{"formula": "LaF3 (0001) surface", "case": "ligand transfer F* + Al(CH3)3 → CH3* + AlF(CH3)2, which hands CH3 to a top La atom (originally bonded to 9 F; already with 1 CH3 in place of as many F), cell area 1.33 nm²", "xc": "rev-vdW-DF2//r²SCAN+rVV10", "remark": "r2SCAN+rVV10 missed its lab check on barriers; a higher saddle may lie on the way; a lower path may exist; the ligand ends on another atom", "highest overall barrier between any state and a later state, with the desorption step counted [eV]": 2.01}
{"formula": "outward migration of B at the δ-Ni2Si(100) surface with Ni termination", "case": "lattice setting b < a < c, 1.9 × 10¹⁴ B atoms/cm², initial state the most stable site at depth ≤ 2.15 Å, final state the most stable surface site", "xc": "r²SCAN+rVV10 on rescaled rev-vdW-DF2 geometries", "remark": "not checked against measurements", "overall activation energy (no ZPE) [eV]": 1.36}
{"formula": "H-terminated Si(110) (one H per surface Si atom)", "case": "etch step (*Si)(*SiH)2SiH + F(g) → (*Si)(*SiH)2Si• + HF(g) (F• taking H), in-plane cell area of 1.25 nm²", "xc": "HSE06-D3(BJ)//r²SCAN+rVV10", "remark": "this method missed its lab check on barriers; a lower path may exist; no saddle was found; semilocal DFT tends to lower or remove radicals' barriers", "maximum energy increase from any state to any later state along the reaction path, counting desorption [eV]": 0.18}
{"formula": "glassy HfF4", "case": "ligand transfer F* + TiCl4 → Cl* + TiFCl3, which hands Cl to a top Hf atom (originally bonded to 6 F), cell area 1.39 nm²", "xc": "rev-vdW-DF2//r²SCAN+rVV10", "remark": "r2SCAN+rVV10 missed its lab check on barriers; a higher saddle may lie on the way; a lower path may exist; a more strongly bound state lies off this path; one site of one small amorphous model", "highest overall barrier between any state and a later state, with the desorption step counted [eV]": 0.59}
{"formula": "hydroxylated monoclinic-phase HfO2 (-111), OH site density 2.3 per nm² terminal plus 2.3 per nm² bridging", "case": "reaction CoCp(CO)2 → Co(C5H5)(CO)* + CO (neutral ligand's displacement), surface supercell of 1.31 nm²", "xc": "RPBE//r²SCAN+rVV10", "remark": "not checked against measurements; a spin crossing wasn't calculated; the barrier may be largely the molecule's release from another site", "energetic span δE, max(Ej − Ei) with state j after state i, desorption included [eV]": 1.85}
{"formula": "hydroxylated w-ZnO(10-10) (3.0 terminal OH, 3.0 bridging OH and 3.0 H2O per nm²)", "case": "reaction O-H* + Hf(NMe2)4 → O-Hf(NMe2)3* + HNMe2 (first ligand exchange), surface supercell of 1.34 nm²", "xc": "HSE06-D3(BJ)//r²SCAN+rVV10", "remark": "r2SCAN+rVV10 missed its lab check on barriers; a barrierless path may exist; includes a rearrangement after desorption", "energetic span δE, max(Ej − Ei) with state j after state i, desorption included [eV]": 0.01}
{"formula": "Pd(111) at a terrace loading of 1.0 F/nm²", "case": "etch step *Pd + *F → PdF(g) (the Pd is an adatom, and takes F from the terrace), cell area 1.05 nm²", "xc": "rev-vdW-DF2//r²SCAN+rVV10", "remark": "not checked against measurements; a higher saddle may lie on the way; its electronic state is in doubt; the open-shell product is less sure", "highest overall barrier between any state and a later state, with the desorption step counted [eV]": 2.74}
{"formula": "inward diffusion of N at the Si-terminated NiSi2(111) surface", "case": "the most weakly bound atom of an adsorbed layer of 5.9 N atoms/nm² (3 per cell), with the others left on the surface, from its most stable site up to 2.58 Å deep to that 2.58 to 5.16 Å deep", "xc": "RPBE on rescaled rev-vdW-DF2 geometries", "remark": "not checked against measurements; the layer reconstructs the surface, and other reconstructions may be lower; a whole plane shifted sideways, so it may depend on the slab's size", "overall activation energy (no ZPE) [eV]": 1.57}
{"formula": "GaF3(01-12) at its fivefold site", "case": "ligand transfer F* + SiCl(CH3)3 → Cl* + SiF(CH3)3, which hands Cl to a top Ga atom (originally bonded to 5 F), 2.01 nm² cell", "xc": "RPBE//r²SCAN+rVV10", "remark": "r2SCAN+rVV10 missed its lab check on barriers; a lower path may exist; a more strongly bound state lies off this path; the ligand ends on another atom", "highest overall barrier between any state and a later state, with the desorption step counted [eV]": 0.66}
{"formula": "outward diffusion of N at the ferromagnetic Co(0001) surface", "case": "the most weakly bound atom of an adsorbed layer of 4.2 N atoms/nm² (2 per cell), with the others left on the surface, from its most stable site up to 2.15 Å deep to that on the surface", "xc": "r²SCAN+rVV10 on rescaled rev-vdW-DF2 geometries", "remark": "not checked against measurements; a lower route may have been missed", "overall activation energy (no ZPE) [eV]": 0.84}
{"formula": "β-Si3N4(0001) with a mixed termination of 6.0 NH2 nm⁻² and 6.0 NH nm⁻²", "case": "etch step (*N)2(*NH)SiCl + HCl(g) + H2O(g) → (*N)(*NH)SiCl2 + *NH + H2O(g) (HCl breaking the Si-N back bond (to *N), with H2O as the proton's relay), in-plane cell area of 1.50 nm²", "xc": "HSE06-D3(BJ)//r²SCAN+rVV10 with a ωB97M-V cluster correction", "remark": "r2SCAN+rVV10 missed its lab check on barriers; a better way to the gas may need less; a higher saddle may lie on the way; a proton is already shared or passed in the adsorbed state", "maximum energy increase from any state to any later state along the reaction path, counting desorption [eV]": 3.68}
{"formula": "inward diffusion of F at the Si-terminated Mo3Si(110) surface", "case": "the most weakly bound atom of an adsorbed layer of 10.3 F atoms/nm² (7 per cell), with the others left on the surface, from its most stable site up to 2.15 Å deep to that 2.15 to 4.3 Å deep", "xc": "rev-vdW-DF2", "remark": "not checked against measurements", "overall activation energy (no ZPE) [eV]": 0.06, "ZPE(TS) − ZPE(IS) [eV]": -0.02, "rate prefactor ν at 300 °C [s⁻¹]": 6.4e+12}
{"formula": "α-AlF3(01-12) at its sixfold site", "case": "ligand transfer F* + AlCl(CH3)2 → CH3* + AlFCl(CH3), which hands CH3 to a top Al atom (originally bonded to 6 F; already with 1 CH3 in place of as many F), 1.92 nm² cell", "xc": "r²SCAN+rVV10", "remark": "this method missed its lab check on barriers; a lower path may exist; the product has a lower form", "highest overall barrier between any state and a later state, with the desorption step counted [eV]": 4.36}
{"formula": "Rh(111) at a terrace loading of 1.0 F/nm²", "case": "etch step *RhF3 + *F → RhF4(g) (the Rh is an adatom, and takes F from the terrace), cell area 0.99 nm²", "xc": "rev-vdW-DF2//r²SCAN+rVV10", "remark": "not checked against measurements; a higher saddle may lie on the way; its electronic state is in doubt; r2SCAN+rVV10's magnetism here may be an artefact; the open-shell product is less sure", "highest overall barrier between any state and a later state, with the desorption step counted [eV]": 3.75}
{"formula": "low-cristobalite SiO2(101) carrying 4.9 single (Q³) SiOH groups per 100 Å²", "case": "reaction O-H* + Ta(NtBu)(NEtMe)3 → O-Ta(NtBu)(NEtMe)2* + HNEtMe (first ligand exchange), simulation cell of area 1.63 nm²", "xc": "RPBE//r²SCAN+rVV10", "remark": "r2SCAN+rVV10 missed its lab check on barriers; no saddle was found; the barrier from the intact adsorbed state is unknown", "overall barrier height including desorption, max(Ej − Ei) over all states i and later states j [eV]": 0.17}
{"formula": "Ta(110) with 3.3 Br per nm² on its terrace", "case": "etch step *TaBr + *Br → TaBr2(g) (the Ta is an adatom, and takes Br from the terrace), 1.23 nm² cell", "xc": "r²SCAN+rVV10", "remark": "not checked against measurements; the open-shell product is less sure; the saddle may be that of another motion", "highest overall barrier between any state and a later state, with the desorption step counted [eV]": 5.90}
{"formula": "amorphous InGaZnO4 surface bearing 6.9 OH groups per nm²", "case": "reaction O-H* + O-Sn(NMe2)3* → (O)2Sn(NMe2)2* + HNMe2 (later ligand exchange; following O-H* + Sn(NMe2)4 → O-Sn(NMe2)3* + HNMe2; the grafted Sn is bonded to two O of the surface), surface supercell of 1.16 nm²", "xc": "HSE06-D3(BJ)//r²SCAN+rVV10", "remark": "r2SCAN+rVV10 missed its lab check on barriers; one patch of a glass that a learned potential made; other bonds change too; the path ends above the lowest product, and the step's own rise may be far lower", "energetic span δE, max(Ej − Ei) with state j after state i, desorption included [eV]": 2.58}
{"formula": "N in-diffusion at Al-terminated Al3Ti(110)", "case": "nitrogen coverage 1.4 nm⁻², from the most favorable site on the surface to the most favorable one at most 2.15 Å beneath it", "xc": "RPBE on rescaled rev-vdW-DF2 geometries", "remark": "not checked against measurements", "overall activation energy (no ZPE) [eV]": 1.13}
{"formula": "hydroxylated rutile-SnO2(110) carrying 4.7 terminal OH nm⁻² and 4.7 bridging OH nm⁻²", "case": "reaction O-H* + SnMe(NMe2)3 → O-SnMe(NMe2)2* + HNMe2 (first ligand exchange), surface supercell of 1.29 nm²", "xc": "RPBE//r²SCAN+rVV10", "remark": "r2SCAN+rVV10 missed its lab check on barriers; no saddle was found; sensitive to the slab's thickness; the barrier from the intact adsorbed state is unknown", "energetic span δE, max(Ej − Ei) with state j after state i, desorption included [eV]": 0.00}
{"formula": "Ge(111), with one H on each top Ge atom", "case": "etch step (*Ge)SiF3 + F(g) → *Ge• + SiF4(g) (F• breaking the last Si-Ge back bond, from the Si side), 1.25 nm² cell", "xc": "r²SCAN+rVV10", "remark": "this method missed its lab check on barriers; its electronic state is in doubt; no saddle was found; semilocal DFT tends to lower or remove radicals' barriers", "highest overall barrier between any state and a later state, with the desorption step counted [eV]": 0.20}
{"formula": "LiF(100)", "case": "ligand transfer F* + Ti(NMe2)4 → NMe2* + TiF(NMe2)3, which hands NMe2 to a top Li atom (originally bonded to 5 F), 1.18 nm² cell", "xc": "RPBE//r²SCAN+rVV10", "remark": "r2SCAN+rVV10 missed its lab check on barriers; a higher saddle may lie on the way; a lower path may exist; the saddle may be that of another motion", "highest overall barrier between any state and a later state, with the desorption step counted [eV]": 3.33}
{"formula": "inward diffusion of O on Si/Ti-terminated TiSi2 (C54) (131)", "case": "axes a < b < c, the most weakly bound atom of an adsorbed layer of 5.4 O atoms/nm² (4 per cell), with the others left on the surface, from its most stable site on the surface to that up to 2.15 Å deep", "xc": "RPBE on rescaled rev-vdW-DF2 geometries", "remark": "not checked against measurements; a lower route may have been missed; the saddle leads to a state with another adatom moved", "overall activation energy (no ZPE) [eV]": 1.95}
{"formula": "S in-diffusion at Si-terminated NbSi2(10-12)", "case": "sulfur coverage 1.0 nm⁻², from the most favorable site on the surface to the most favorable one at most 2.15 Å beneath it", "xc": "r²SCAN+rVV10 on rescaled rev-vdW-DF2 geometries", "remark": "not checked against measurements; a lower route may have been missed; the saddle leads to a state with a displaced host atom", "overall activation energy (no ZPE) [eV]": 5.59}
{"formula": "(010)-oriented β-Ga2O3 with a hydroxylated surface, 5.8 terminal and 5.8 bridge-bonded OH per nm²", "case": "reaction O-H* + HfCl4 → O-HfCl3* + HCl (first ligand exchange), surface supercell of 1.37 nm²", "xc": "ωB97M-V//r²SCAN+rVV10", "remark": "r2SCAN+rVV10 missed its lab check on barriers; a higher saddle may lie on the way; the path ends above the lowest product, and the step's own rise may be far lower", "energetic span δE, max(Ej − Ei) with state j after state i, desorption included [eV]": 1.77}
{"formula": "RuAl(110), terrace coverage 6.0 Cl/nm²", "case": "etch step *RuCl + *Cl → RuCl2(g) (the Ru is an adatom, and takes Cl from the terrace), cell area 1.00 nm²", "xc": "RPBE//r²SCAN+rVV10", "remark": "not checked against measurements; its electronic state is in doubt; r2SCAN+rVV10's magnetism here may be an artefact; the open-shell product is less sure", "highest overall barrier between any state and a later state, with the desorption step counted [eV]": 2.79}
{"formula": "bare InAs(110) slab", "case": "etch step *In + *AsH2 + HBr(g) → *In-Br + AsH3(g) (HBr turning AsH2 into AsH3; once the site has reacted with 2 HBr), in-plane cell area of 1.57 nm²", "xc": "HSE06-D3(BJ)//r²SCAN+rVV10", "remark": "not checked against measurements; a higher saddle may lie on the way; a lower path may exist; includes a rearrangement after desorption; the saddle covers only a later part of the step", "maximum energy increase from any state to any later state along the reaction path, counting desorption [eV]": 0.57}
{"formula": "NiCl2 (10-14) surface", "case": "ligand transfer Cl* + Sn(acac)2 → acac* + SnCl(acac), which hands acac to a top Ni atom (originally bonded to 5 Cl), cell area 1.44 nm²", "xc": "rev-vdW-DF2//r²SCAN+rVV10", "remark": "r2SCAN+rVV10 missed its lab check on barriers; a higher saddle may lie on the way; a lower path may exist; crowded by its periodic images; no saddle was found; the barrier may be largely the molecule's release from another site", "highest overall barrier between any state and a later state, with the desorption step counted [eV]": 1.14}
{"formula": "fluorinated (0001)-oriented alpha-phase Al2O3, fluorine areal density 15.3×10¹⁴ cm⁻²", "case": "ligand transfer F* + B(CH3)3 → CH3* + BF(CH3)2, which hands CH3 to a top Al atom (originally bonded to 3 O and 3 F), cell area 1.37 nm²", "xc": "rev-vdW-DF2//r²SCAN+rVV10", "remark": "r2SCAN+rVV10 missed its lab check on barriers; a surface atom is also pulled from its site; the product has a lower form", "highest overall barrier between any state and a later state, with the desorption step counted [eV]": 2.59}
{"formula": "inward hopping of B atoms at the RhAl(110) surface with Al/Rh termination", "case": "boron at 1.3 atoms per nm², moving from its lowest energy minimum at depths up to 2.15 Å to its lowest at depths of 2.15 to 4.3 Å", "xc": "rev-vdW-DF2", "remark": "not checked against measurements", "overall activation energy (no ZPE) [eV]": 2.34, "ZPE(TS) − ZPE(IS) [eV]": -0.01, "rate prefactor ν at 300 °C [s⁻¹]": 6.7e+12}
{"formula": "subsurface N migration toward the Si-terminated (112) surface of tetragonal-phase WSi2", "case": "most weakly bound atom of a 9.7 atoms/nm² N adlayer (8 per cell), the rest remaining adsorbed, from its most stable site at a depth of 2.15–4.3 Å to its most stable subsurface site within 2.15 Å of the surface", "xc": "RPBE on rescaled rev-vdW-DF2 geometries", "remark": "not checked against measurements; the layer reconstructs the surface, and other reconstructions may be lower", "overall activation energy (no ZPE) [eV]": 0.76}
{"formula": "inward hopping of C atoms at the Al-terminated (001) facet of θ-CuAl2", "case": "carbon at 1.4 atoms per nm², moving from its lowest energy minimum at depths up to 2.15 Å to its lowest at depths of 2.15 to 5 Å", "xc": "RPBE on rescaled rev-vdW-DF2 geometries", "remark": "not checked against measurements", "overall activation energy (no ZPE) [eV]": 0.45}